First-principles data

crystal  symmetry  theory  highest polar LO phonon frequency [cm⁻¹]  experiment
VAl4O7  Cmcm  r²SCAN+U and HSE06  970  -
AlGaZnF6  P312  r2SCAN meta-GGA  645  -
Ca3SeS2  Immm  r2SCAN meta-GGA  329  -
monoclinic Nb2Ca2O7  -  r2SCAN meta-GGA  889  -
Ba2SiP2  P21/c  r²SCAN and r²SCAN+rVV10  526  -
ZrInAgS4  Imma  r2SCAN meta-GGA  349  -
SnTiBa2O6  Fm-3m  r2SCAN meta-GGA  689  -
SrVF5  C2/c  r²SCAN+U and HSE06  685  -
HoNaGeO4  Pnma  r2SCAN meta-GGA  859  -
SnMnY2O6  R3  r²SCAN+U and HSE06  649  -
Zn3CoFe8O16  P-4m2  r²SCAN+U and HSE06  643  -
ZnTe  P63mc  r²SCAN and r²SCAN+rVV10  208  ZnTe (zincblende, F-43m): zone-centre LO phonon 203 cm⁻¹ (polycrystal, Raman)
FeLiGe2O6  C2/c  r²SCAN+U and HSE06  909  -
Y2GeO5  P21/c  r2SCAN meta-GGA  851  -
CsICl2  R-3m  r²SCAN and r²SCAN+rVV10  294  -
ordered Ba3As0.5P1.5  R3  r²SCAN and r²SCAN+rVV10  243  -
BaS3  P21212  r²SCAN and r²SCAN+rVV10  463  -
MnPO4·H2O  C2/c  r²SCAN+U and HSE06  3382  -
AlGaAsP  R3m  r2SCAN meta-GGA  455  -
ordered Mg0.2Zn0.8O  P3m1  r2SCAN meta-GGA  648  -
1T-ZrS2  -  r²SCAN and r²SCAN+rVV10  350  -
ZrInCuSeS2  Cmcm  r2SCAN meta-GGA  317  -
MoInSr2O6  P21/c  r²SCAN+U and HSE06  754  -
SnP2S6  R3  r²SCAN and r²SCAN+rVV10  597  -
BaGaAlSe4  P4/nbm  r²SCAN and r²SCAN+rVV10  411  -
SnS  P-1  r²SCAN and r²SCAN+rVV10  292  -
ScMgYS4  Imma  r2SCAN meta-GGA  396  -
GaSc3O6  R-3  r2SCAN meta-GGA  726  -
V2SnBaO8  P-3  r2SCAN meta-GGA  980  -
SrTaO2N  Cc  r2SCAN meta-GGA  1017  -
WSn3O6  C2/c  r²SCAN and r²SCAN+rVV10  905  -
Lu2Ge2O7  C2/m  r2SCAN meta-GGA  1029  -